Calculated properties

r2SCAN+rVV10 predicts that a surface Zr atom (bonded to 6 O, and to Cl of the adsorbate; 1.3 Å below the adsorbate-free surface's top heavy atom; one of 4 alike) beside reacted SiHCl3 (split into Cl2HSi (on O and Zr) and Cl (on Zr)) on bare (-111) surface of monoclinic ZrO$_2$ (adsorbed at a surface density of 0.75 × 10¹⁴ per cm²) (remark: other products may be lower) has a d$_{min}$(Zr–O) of 2.05 angstrom, a largest bond length d(Zr–O) of 2.21 angstrom and a Zr–Cl bond length to the adsorbate of 2.64 angstrom.